Calculated properties

| Compound | Symmetry | Case | Method | Remark | Formation energy [eV per atom] | lab value |
|---|---|---|---|---|---|---|
| TiTaSi4 | Amm2 | - | DFT-PBEsol | - | -0.52 | - |
| rhombohedral Sb2Se3 | - | - | r2SCAN+D4 | doubtful: it includes the strain energy of another functional's geometry | -0.27 | Sb2Se3 (phase not stated): formation enthalpy -133 kJ/mol (298.15 K, derived from enthalpy of mixing at 935 K, liquid mixing calorimetry) |
| Sn3SiGe2O12 | P2 | - | DFT-PBE | - | -1.64 | - |
| La8O4Se7S | P1 | - | PBE+D3(BJ) | doubtful: it includes the strain energy of another functional's geometry | -2.69 | - |
| TiIrSi2 | Pmn21 | - | DFT-PBE | - | -0.59 | - |
| Zr2Ag | I4/mmm | - | DFT-PBEsol | - | -0.13 | - |
| Sn2Ge3Si7 | P3m1 | - | DFT-r2SCAN | - | 0.10 | - |
| Ta2ZrPtSe8 | C2 | - | optB88-vdW | doubtful: it includes the strain energy of another functional's geometry | -0.77 | - |
| orthorhombic MgSiN2 | - | - | DFT-PBEsol | - | -1.32 | - |
| HfW | Cmmm | - | DFT-PBEsol | doubtful: it includes the strain energy of another functional's geometry | 0.19 | - |
| Hf2Ta3CN4 | Cm | - | DFT-PBE | - | -1.30 | - |
| La7Sc | P-6m2 | - | DFT-r2SCAN | - | 0.04 | - |
| Cd10SeSTe8 | Cm | - | PET-MAD-S 1.6 (machine-learned potential) | - | -0.60 | - |
| Cd5HgS6 | Pm | - | MACE-MPA-0+D3(BJ) (machine-learned potential) | - | -0.60 | - |
| HfSeTe | P3m1 | sheet, 1 layer | vdW-DF-cx | doubtful: it includes the strain energy of another functional's geometry | -1.02 | - |
| Mg6AlB3S12 | Pm | - | PET-MAD-S 1.6 (machine-learned potential) | - | -1.22 | - |